DFT results

crystal  case  method  mean r(N-H) in the group before the kick [Å]  N-H distance at its nearest contact with the surface (before the kick) [Å]  net charge of the group from Bader analysis before the impulse [e]  Bader effective charge of the struck nitrogen atom before momentum transfer [e]
β-Si3N4 (0001) face with 6.0 NH2 and 6.0 NH per nm², with HF then added at 1.3 per nm²  recoil ejection of NH3 from the surface, kick along the outward normal to the group NH3 as a whole, which has no covalent bonds to the surface and whose N lies 0.64 Å below the highest atom, 1.50 nm² cell at 0 K  r2SCAN  1.02  2.05  0.04  -1.26